Simulation summary

a-SiO2 slab with 4.1 surface OH per nm², reaction O-H* + Mo(cht)(CO)3 → O-Mo(CO)3(cht·H)* (Mo(cht)(CO)3 = tricarbonyl(cycloheptatriene)molybdenum) at a full inhibitor layer of bis(dimethylamino)dimethylsilane (bound by SiMe2(NMe2)2 + H* → SiC4H12N* + C2H7N; 2.1 per nm²), less one molecule per cell,, 1.45 nm² cell by r2SCAN+rVV10 (remark: not checked against measurements; a lower path may exist; one patch of a glass that a learned potential made; the reference layer relaxed to a lower form; the slab has a lower form) => ETS − E(separated reactants) 0.82 eV, activation barrier from the adsorbed state 1.63 eV, inhibitor-induced shift in transition-state energy (inhibited minus uninhibited surface, each at its best site) 0.77 eV
gaseous W(OH)2, name: dihydroxotungsten by binary-encounter-Bethe (BEB) theory on Hartree-Fock orbitals with an ωB97M-V threshold (remark: not checked against measurements; Hartree-Fock's electronic state may differ from DFT's; a ground state's spin is unsure) => total electron-impact ionization cross section at 8 eV 0.147 Å², total electron-impact ionization cross section at 10 eV 0.669 Å², total electron-impact ionization cross section at 12 eV 1.38 Å², total electron-impact ionization cross section at 15 eV 2.36 Å², total electron-impact ionization cross section at 20 eV 4.17 Å², total electron-impact ionization cross section at 30 eV 6.58 Å²
decomposition of surface-bound CH2C(O)CHC(CH2)O to surface-bound CH2C(O)CHC(CH)O and H on Ru(0001) with 3.9 coadsorbed O atoms per nm², 1.02 nm² cell by r2SCAN+rVV10//rev-vdW-DF2 (remark: not checked against measurements) => reaction energy at infinite separation of the adsorbed species 1.04 eV
gaseous AlCl3(NHMe2), name: trichloro(dimethylamine)aluminium by ωB97M-V//ωB97X-D3(BJ) (remark: not checked against measurements; the ion is at best metastable; a dipole-bound anion wouldn't show in this basis) => EA (adiabatic) -0.37 eV
an interstitial O2 molecule in amorphous In-Ga-Zn oxide (In:Ga:Zn = 2:3:1) by DD-PBE0 (remark: a learned potential made the glass; not checked against measurements, and a related check on crystals missed) => standard deviation over sites beside voids of the effective correlation energy U 0.39 eV
cubic Sc2O3 (Ia-3), H on O's site by r2SCAN with HSE06 band edges (remark: this method missed its lab check) => q_max (stable charge states) 1 e, lowest thermodynamically stable charge state -1 e
aqueous Si–N bond cleavage in Si(NHSiH3)2(OH)-NHSiH3 (Si3N4 cluster model) by H2O with the assistance of H2SO4, 3 further explicit waters, etchant at 1 mol/L, its parts already together, associative path by PBE0-D3(BJ)/SMD//B3LYP-D4 (remark: this method missed its lab check) => G(reactant complex) − G(separated reactants) at 25 °C 8.3 kJ mol⁻¹, Gibbs free energy of the first transition state (Si-O bond formation) relative to the separated reactants at 25 °C 38.1 kJ mol⁻¹, Gibbs free energy at 25 °C of adduct intermediate Int1 referenced to the infinitely separated reactants 23.4 kJ mol⁻¹, relative free energy of the second transition structure (H transfer) at 25 °C, with the sum of the isolated reactants set to zero 31.7 kJ mol⁻¹, G(INT2, adduct) − G(separated reactants) at 25 °C 26.3 kJ mol⁻¹, Gibbs free energy of TS3 (2 H transfers) relative to the separated reactants at 25 °C 32.7 kJ mol⁻¹
free-standing (100) slab of monoclinic (P21/c) Hf0.5Zr0.5O2 with 6 cation layers, Hf and Zr in alternate planes, at -1.5% biaxial strain, bare by r2SCAN+rVV10 (remark: not checked against measurements) => d_1,2 (cation layers numbered from the surface, mean of both surfaces) 2.244 Å, d_2,3 (cation layers numbered from the surface, mean of both surfaces) 2.818 Å, d_3,4 (cation layers numbered from the surface, mean of both surfaces) 2.281 Å
amorphous InGaO_x (In/Ga = 3/1), O atom (bonded to 1 In and 2 Ga; to 1 In and 3 Ga without the defect; 3.74 Å from the defect) at interstitial H (charge -1; as a hydroxyl; nearest metals Ga at 2.4 Å, Ga at 2.5 Å, In at 2.7 Å, Ga at 2.8 Å and In at 3.0 Å) by r²SCAN (remark: such values missed their lab check; a learned potential made the glass; it may ionize in a larger cell; metals trap two of the electrons, and in HSE06 such forms are almost never as stable as charge +1; includes a lasting rearrangement of the glass) => ¹⁷O C_Q -4.95 MHz, asymmetry parameter of the nuclear quadrupole interaction 0.40
unmodified HfO2(001) in the monoclinic phase, ordered monolayer of the sulfonic acid C4H10O3S (R-SO3H → RSO3* + H*, R = butyl, H* on a surface anion), 3.79 molecules per nm², 1 per cell by r2SCAN+rVV10 on rev-vdW-DF2 geometries (remark: this kind of calculation missed its lab check; such changes were mostly too negative) => work function shift ΔΦ on coating (vacuum-level step, excluding band bending) -1.39 eV
atomic chlorine (one atom) on a pristine freestanding monolayer h-BN nanosheet, where it lands by r2SCAN+rVV10 => distance from the centre plane of the sheet 2.57 Å, AIM atomic charge q(Cl) -0.31 e, magnetic moment in the PAW sphere of Cl 0.50 μB, closest Cl···N contact distance between guest and sheet 2.55 Å, displacement of the most displaced sheet atom 0.05 Å, total magnetic moment 1 μ_B
monoclinic ZrO2 (P21/c), Nb on Zr's site, in its lowest form at each charge by r²SCAN (remark: not checked against measurements) => lowest eigenvalue of the elastic dipole tensor in charge state +1, with the Fermi level at the VBM (positive for lattice expansion) -8.4 eV, elastic dipole tensor, middle principal component, q = +1, EF at VBM, positive if the defect expands the lattice -4.8 eV, maximum eigenvalue of the elastic dipole tensor Pij for q = +1 and EF = E_VBM (positive = expansive) -2.7 eV
amorphous gallium zinc oxide (Ga:Zn = 5:1 in atomic ratio) with interstitial hydrogen, mean over sites by HISS + transition-state theory with r2SCAN prefactors (remark: a learned potential made the glass; not checked against measurements) => log10 k_hop(100 °C) in s⁻¹, minimum-Ea transfer of H from a metal cation to a lattice oxygen giving OH, charge state -1 -5.5, log10 k_hop(250 °C) in s⁻¹, minimum-Ea transfer of H from a metal cation to a lattice oxygen giving OH, charge state -1 -0.2, log10 k_hop(400 °C) in s⁻¹, minimum-Ea transfer of H from a metal cation to a lattice oxygen giving OH, charge state -1 2.9
LaRuGe3 (I4mm), r2SCAN structure by PBEsol + Boltzmann transport with a constant mean free path (remark: not checked against measurements) => transverse ordinary magnetoresistance Δρ/ρ0 (three-axis mean, B × mean free path = 100 T·nm) 0.52 %, transverse ordinary magnetoresistance Δρ/ρ0 (three-axis mean, B × mean free path = 1000 T·nm) 26 %, relative resistivity change from orbital motion in a longitudinal magnetic field, averaged over three axes at Bℓ = 100 T nm 0.16 %, relative resistivity change from orbital motion in a longitudinal magnetic field, averaged over three axes at Bℓ = 1000 T nm 7.0 %
a (001) superlattice of rutile TiO2 and SiO2, 5 and 1 cation planes in turn, stress-free, space group C2/m, the ideal rutile cell's axes a ≤ b by LDA (remark: the same calculation in PBEsol on the r2SCAN+rVV10 structure missed its lab check) => electronic dielectric constant along a 6.63, ε∞ (E ∥ b) 6.63, high-frequency relative permittivity parallel to the c axis 7.89
β-phase Ga2O3 (C2/m) at a doping level of 1.6×10²¹ cm⁻³ (Cl substituting for 2.78% of the O atoms), periodic array of neutral dopants, site beside 3 Ga (1 of them tetrahedral), at the undoped r2SCAN lattice, site symmetry m, no spin-orbit coupling by TASK on r2SCAN geometries (remark: not checked against measurements) => EF relative to the CB edge (undoped host, rigid bands, equal number of added electrons) 1.279 eV, density of states at EF with the host bands unperturbed and EF shifted to give the same electron concentration 2.4e+21 per eV per cm³
the gas-phase reaction TaCl4(NHiPr) → TaHCl4 + HN=CMe2 by ωB97M-V//PBE0-D3(BJ) (remark: not checked against measurements; the saddle lies below the separated products) => one-step enthalpic barrier at 298 K 149.4 kJ mol⁻¹, Δ‡G (one step, 298 K, 1 bar) 153 kJ mol⁻¹, Δ‡G (one step, 500 K, 1 bar) 154 kJ mol⁻¹, Δ‡G (one step, 700 K, 1 bar) 156 kJ mol⁻¹
the gas-phase reaction Rh(Me-amd)(cod) + H2 → RhH(cod) + HMe-amd, Me-amd: N,N'-dimethylacetamidinato, cod: 1,5-cyclooctadiene by CCSD(T)//PBE0-D3(BJ) (remark: not checked against measurements; the saddle lies below the separated products; oxidative addition wasn't searched) => enthalpy of activation at 298 K (one step, relative to separated reactants) 74.3 kJ mol⁻¹
reaction of adsorbed cyclo[C(CH2)CHCHCHCH] with adsorbed O to adsorbed cyclo[C(CH)CHCHCHCH] and OH on Rh(111) by RPBE//rev-vdW-DF2 (remark: not checked against measurements) => reaction energy at infinite separation of the adsorbed species 0.88 eV
wurtzite Al0.67Sc0.33N co-doped with Ti on 2.08% of cation sites and C on 2.08% of anion sites, stress-free, one quasi-random Al31Sc16TiCN47 cell, uniform polarization reversal through the layered hexagonal structure by r2SCAN+rVV10 => transition-state cell volume normalized per cation site 22.09 Å³, (c/a)_TS 1.289, calculated energy band gap (at the transition state) 1.74 eV
the aqueous cleavage of the Si-N bond of Si(NH2)(OH)2-NHSiH3 (a cluster model of silicon nitride) by water, 3 further explicit waters, in pure water, associative path by DLPNO-CCSD(T)/CBS//B3LYP-D4 plus ωB97M-V/SMD solvation (remark: this method missed its lab check; in ωB97M-V/SMD it lies below a neighboring minimum, so is no barrier from that side) => free energy of the H-transfer transition state TS3 relative to the isolated reactants at 25 °C 36.5 kJ mol⁻¹, Gibbs free energy of the fourth transition state (Si-N bond cleavage) relative to the separated reactants at 25 °C 22.6 kJ mol⁻¹
Cl at the Σ5 (001) twist grain boundary in fcc Cu, most stable site, one solute atom per 0.64 nm² by r²SCAN => minimum Cl-Cu distance from the solute 2.30 Å, q_Bader of the Cl solute -0.61 e, Voronoi cell volume of the Cl solute 13.9 Å³
(110) bcc W/(111) fcc Cu junction incorporating 15.1 interfacial O atoms per nm² of contact area, listed from the bottom up, matched at 14:18 surface cells, strained by up to 1.3%, each crystal's close-packed rows turned from the last one's by 6° by PBEsol+SOC + Landauer transport (remark: the same calculation in r2SCAN missed its lab check on sharp joins of pure metals; an idealized interface) => area-specific resistance 5.37 fΩ m², electron reflection coefficient R (mean), bottom W side incidence 79.4 %, average electron reflection coefficient, incident from the top Cu 86.2 %, Landauer–Büttiker conductance per unit area 0.1541 ×10¹⁵ S/m²
low-density amorphous InGaZnO4 (5.53 g/cm³), In atom (bonded to 5 O; 2.90 Å from the defect) at interstitial H (charge -1; as a hydroxyl; nearest metals Ga at 2.6 Å, Ga at 2.7 Å, Zn at 2.8 Å, In at 2.9 Å and In at 3.0 Å) by LAK on r2SCAN geometries (remark: such values missed their lab check, which had only other elements; a learned potential made the glass; metals trap two of the electrons, and in HSE06 such forms are almost never as stable as charge +1; includes a lasting rearrangement of the glass) => QCC C_Q for In-115 192 MHz